Crystal  Space group  Case  Theory  Remark  Result
Hf2NbN3  P-3m1  +1.5% uniaxial strain along [0001]  DFT-PBEsol  doubtful  energy relative to the unstrained structure 2.527 meV atom⁻¹
Zn7SSe6  Imm2  +2.4% uniaxial strain along [100]  Stillinger-Weber (force field)  -  energy relative to the unstrained structure 3.097 meV atom⁻¹; applied uniaxial stress (σ > 0 for tension) 1.903 GPa
ordered Zr0.25Ti0.75O2  P-4m2  -0.75% uniaxial strain along [110]  DFT-PBEsol  -  energy relative to the unstrained structure 0.338 meV atom⁻¹; applied uniaxial stress (σ > 0 for tension) -1.111 GPa
Zn5Ga  P-6m2  -3% uniaxial strain along [1-100]  WC  doubtful  energy relative to the unstrained structure 5.403 meV atom⁻¹
elpasolite Cs2LiYCl6  Fm-3m  -2.4% uniaxial strain along [001], other dimensions held  DFT (LDA)  -  energy relative to the unstrained structure 2.825 meV atom⁻¹; applied uniaxial stress (σ > 0 for tension) -1.449 GPa
ordered ZnSe0.5Te0.5  R3m  +0.5% biaxial strain in the (0001) plane  Stillinger-Weber (force field)  -  energy relative to the unstrained structure 0.625 meV atom⁻¹; mean in-plane normal stress in the tension-positive convention 0.768 GPa
ordered BeI1.25Br0.75  P1  -1% biaxial strain in the (001) plane  PBE+D3(BJ)  -  energy relative to the unstrained structure 0.423 meV atom⁻¹; mean in-plane normal stress in the tension-positive convention -0.182 GPa
pyrite-type NiS2  Pa-3  +2% biaxial strain in the (001) plane, other dimensions held  PET-MAD-S 1.6 (machine-learned potential)  -  energy relative to the unstrained structure 7.593 meV atom⁻¹; mean in-plane normal stress in the tension-positive convention 3.935 GPa